Simulation summary

- B3 magnesium telluride, pressure: 3 GPa: LDA ΔH relative to the wurtzite (B4) phase -0.030 meV atom⁻¹